| Compound | Space group | Case | Functional | Remark | Result |
|---|---|---|---|---|---|
| rhombohedral Sc3RhPt3 | R-3 | - | HSE06 | doubtful: it includes the strain energy of another functional's geometry | formation energy -1.29 eV per atom |
| PtCoGe | - | thin film exposing the (010) face, roughly 9 angstroms thick, using the ordered phase's crystallographic axes, outermost cobalt atoms replaced by ruthenium | r2SCAN | doubtful | work function 4.83 eV |